Simulation summary

## monoclinic HfO2 (P21/c), W on Hf's site, net spin 2 μB at charge -2 and 1 μB at charge -3, in a metastable form at charge -2
r2SCAN results
remark: one charge is never the lowest (negative U); the same atoms are lower as another defect; the carrier changes its orbital on the way; one vibration describes it poorly; such barriers missed their lab check, and real ones can be far lower
classical capture barrier from the configuration-coordinate curves (electron capture at charge -2): 0.41 eV